First-principles data

1. OH-covered m-HfO₂(1̄11) (terminal hydroxyls: 2.3 nm⁻², bridging hydroxyls: 2.3 nm⁻²), reaction Hf(NMe2)4 → Hf(NMe2)3* + NMe2* (Hf(NMe2)4 = tetrakis(dimethylamido)hafnium) at a full inhibitor layer of (dimethylamino)trimethylsilane (bound by SiMe3(NMe2) + H* → SiC3H9* + C2H7N; 3.1 per nm²), A = 1.31 nm², P = 10 Pa: transition-state theory on HSE06-D3(BJ)//r2SCAN+rVV10 (remark: not checked against measurements; from a constrained structure, not a true saddle; with estimated vibrations) log10 of the rate constant of the reaction from the adsorbed state in s⁻¹ (250 °C) -39.1